DFT results

rev-vdW-DF2 predicts that the neutral Se vacancy (V_Se) (next to 2 Bi and 1 In) in Bi2InSe4Cl (#12) (24-atom cell, from the pure elements) (remark: doubtful: it includes the strain energy of another functional's geometry) has an energy of formation of 1.79 eV.
HSE gives the neutral Li vacancy (V_Li) in Li3BaTa4O12 (#204) (40-atom cell, from the pure elements) (remark: doubtful: it includes the strain energy of another functional's geometry) an energy of formation of 1.23 eV.
GGA-PBEsol gives the neutral Zn vacancy (V_Zn) in Rh4ZnGe2 (#123) (28-atom cell, from the pure elements) an energy of formation of 1.40 eV.
r²SCAN+D3(BJ) gives a neutral Cl self-interstitial (Cl_i) in RbBeCl3 (#12) (30-atom cell, from the pure elements) (remark: doubtful: it includes the strain energy of another functional's geometry) an energy of formation of 0.86 eV.
GGA-PBEsol predicts that a neutral interstitial Li atom (Li_i) in Ge5Si2C (#8) (32-atom cell, from the pure elements) (remark: doubtful: it relaxed to a cell whose proportions differ from the given one's by over 8%) has an energy of formation of -0.05 eV.
GGA-PBEsol predicts that a neutral Zn interstitial in Sr2Au6AgZn (C2/m) (30-atom cell, from the pure elements) has an energy of formation of -0.65 eV.
r²SCAN gives a neutral Pb vacancy (next to 3 Se and 3 Te) in Pb4SSeTe2 (R-3m) (32-atom cell, from the pure elements) an energy of formation of 2.41 eV.
HSE predicts that the neutral Pb vacancy (V_Pb) in lead hafnate (#46) (30-atom cell, from the pure elements) (remark: doubtful: it includes the strain energy of another functional's geometry) has an energy of formation of 3.93 eV.
HSE gives the neutral Ga vacancy (V_Ga) in MgPd2Ga (#225) (32-atom cell, from the pure elements) (remark: doubtful: it includes the strain energy of another functional's geometry) an energy of formation of 2.14 eV.
PET-OMat-S (machine-learned potential) gives neutral Y on the Pt site (Y_Pt) (site 1 of 3) in Y2Pt4GeSi3 (#115) (30-atom cell, from the pure elements) an energy of formation of 1.90 eV.
LDA predicts that the neutral Mg vacancy (V_Mg) in MgZn5O6 (#115) (48-atom cell, from the pure elements) (remark: doubtful: it includes the strain energy of another functional's geometry) has an energy of formation of 8.62 eV.
r²SCAN predicts that a neutral He interstitial in Ba3Au2Ge4 (C2/m) (27-atom cell, from the pure elements) has an energy of formation of 0.76 eV.
LDA predicts that the neutral Ga vacancy (V_Ga) in GaAl7N8 (#38) (64-atom cell, from the pure elements) (remark: doubtful: it includes the strain energy of another functional's geometry) has an energy of formation of 6.27 eV.
r²SCAN+D3(BJ) predicts that neutral Se on the S site (Se_S) in Ga4Se3S (#31) (32-atom cell, from the pure elements) has an energy of formation of 0.28 eV.
GAM predicts that neutral Mo on the Ti site (Mo_Ti) (site 3 of 4) in Ti2MoC2Si (#156) (48-atom cell, from the pure elements) (remark: doubtful: it includes the strain energy of another functional's geometry) has an energy of formation of 1.16 eV.
PET-OMat-S (machine-learned potential) gives neutral Ta on the Mo site (Ta_Mo) in TiTaMo2Co12 (#187) (48-atom cell, from the pure elements) an energy of formation of -0.66 eV.
HSE gives a neutral In vacancy (site 1 of 4) in In4Al3As6Sb (Cm) (42-atom cell, from the pure elements) (remark: doubtful: it includes the strain energy of another functional's geometry) an energy of formation of 4.23 eV.
GGA-PBEsol gives the neutral O vacancy (V_O) (site 1 of 5) in Li2UMo2O10 (#2) (30-atom cell, from the pure elements) an energy of formation of 4.95 eV.
HSE predicts that a neutral interstitial H atom (H_i) in SrMg2Pd (#63) (32-atom cell, from the pure elements) (remark: doubtful: it includes the strain energy of another functional's geometry) has an energy of formation of -0.36 eV.
PET-MAD-S 1.6 (machine-learned potential) gives the neutral Ca vacancy (V_Ca) in Ca2CuN2 (#139) (25-atom cell, from the pure elements) an energy of formation of 5.98 eV.
PET-MAD-S 1.6 (machine-learned potential) predicts that the neutral Se vacancy (V_Se) (site 5 of 5) in Cd10SSe5Te4 (#1) (40-atom cell, from the pure elements) has an energy of formation of 2.78 eV.
MS-PBEl gives the neutral Zr vacancy (V_Zr) in ZrTa3C4 (#139) (32-atom cell, from the pure elements) (remark: doubtful: it includes the strain energy of another functional's geometry) an energy of formation of 5.16 eV.
SevenNet-0 (machine-learned potential) predicts that neutral Se on the S site (Se_S) in Cd3S2Se (#71) (30-atom cell, from the pure elements) has an energy of formation of 0.09 eV.
LDA gives neutral Ge on the Al site (Ge_Al) in Ca3AuAl3Ge2 (#157) (27-atom cell, from the pure elements) (remark: doubtful: it includes the strain energy of another functional's geometry) an energy of formation of 0.43 eV.
r²SCAN+rVV10+SOC gives a neutral La vacancy in La2Cu3ZnAl4 (P-4m2) (30-atom cell, from the pure elements) (remark: doubtful: it includes the strain energy of another functional's geometry) an energy of formation of 4.49 eV.
GGA-PBEsol gives the neutral Ca vacancy (V_Ca) (13-fold site) in SrCa3Zn2 (#99) (24-atom cell, from the pure elements) an energy of formation of 1.62 eV.
r²SCAN gives the neutral P vacancy (V_P) (site 7 of 7) in In3GaAl3P7 (#8) (42-atom cell, from the pure elements) an energy of formation of 2.47 eV.
r²SCAN-L gives a neutral Sc vacancy (site 1 of 2) in ScAlN2 (P2/m) (24-atom cell, from the pure elements) (remark: doubtful: it includes the strain energy of another functional's geometry) an energy of formation of 8.51 eV.
r²SCAN gives the neutral N vacancy (V_N) (next to 2 Mo and 4 Nb) in NbMoN2 (#51) (32-atom cell, from the pure elements) an energy of formation of 2.81 eV.
PET-MAD-S 1.6 (machine-learned potential) gives the neutral Ta vacancy (V_Ta) in TaTi3C4 (#65) (48-atom cell, from the pure elements) an energy of formation of 7.56 eV.
vdW-DF2 predicts that neutral Ru on the W site (Ru_W) in Ti2WRu (#123) (32-atom cell, from the pure elements) (remark: doubtful: it includes the strain energy of another functional's geometry) has an energy of formation of -1.64 eV.
r²SCAN+SOC predicts that a neutral P vacancy (next to 2 Mo, 1 P and 2 W) in W2Mo2P5As3 (Cm) (36-atom cell, from the pure elements) (remark: doubtful: it includes the strain energy of another functional's geometry) has an energy of formation of 3.60 eV.